| Compound | Symmetry | Theory | Remark | Result | measured |
|---|---|---|---|---|---|
| CoNiAl2 | R3m | PET-OMat-S (machine-learned potential) | - | Voigt–Reuss–Hill shear modulus 55.99 GPa; Young's modulus E in the Hill approximation 146.7 GPa; C11 185.7 GPa; C12 111.4 GPa; C13 66.65 GPa; C33 306.3 GPa | - |
| Li3Cu5 | P3m1 | PET-OMat-S (machine-learned potential) | - | Voigt–Reuss–Hill shear modulus 24.50 GPa; Young's modulus E in the Hill approximation 65.89 GPa; C11 117.5 GPa; C12 68.41 GPa; C13 34.01 GPa; C33 129.8 GPa | - |
| Li2VNbO6 | R3 | CHGNet 0.3.0 (machine-learned potential) | - | Voigt–Reuss–Hill shear modulus 44.22 GPa; Young's modulus E in the Hill approximation 111.7 GPa; C11 143.7 GPa; C12 40.68 GPa; C13 49.79 GPa; C33 140.6 GPa | - |
| ordered Ga0.25In0.75N | P-43m | DFT-PBE | - | Voigt–Reuss–Hill shear modulus 60.71 GPa; Young's modulus E in the Hill approximation 157.9 GPa; C11 178.2 GPa; C12 108.6 GPa; C44 88.15 GPa | - |
| hexagonal-diamond Ge | P63/mmc | GFN1-xTB (tight binding) | - | Voigt–Reuss–Hill shear modulus 30.99 GPa; Young's modulus E in the Hill approximation 80.99 GPa; C11 114.8 GPa; C12 54.82 GPa; C13 40.30 GPa; C33 128.2 GPa | Ge (Fd-3m): shear modulus 54.8 GPa, Young's modulus 141 GPa (orientation average) |
| zinc-blende SiGe | F-43m | AM05 | - | Voigt–Reuss–Hill shear modulus 56.83 GPa; Young's modulus E in the Hill approximation 137.8 GPa; C11 136.7 GPa; C12 51.37 GPa; C44 68.85 GPa | - |
| Ti4Sn2CN | P-3m1 | PET-OMat-S (machine-learned potential) | - | Voigt–Reuss–Hill shear modulus 78.26 GPa; Young's modulus E in the Hill approximation 196.1 GPa; C11 216.3 GPa; C12 71.91 GPa; C13 92.35 GPa; C33 249.2 GPa | - |
| ordered W0.5Mo0.5O2 | P2/c | MACE-MPA-0 (machine-learned potential) | doubtful: it relaxed to a cell whose proportions differ from the given one's by over 8% | Voigt–Reuss–Hill shear modulus 51.63 GPa; Young's modulus E in the Hill approximation 141.5 GPa; Poisson's ratio (Voigt–Reuss–Hill average) 0.370; aggregate compressional wave velocity VP 5.722 km s⁻¹; transverse wave speed cT in a polycrystalline solid 2.598 km s⁻¹; ΘD (elastic) 376.4 K | - |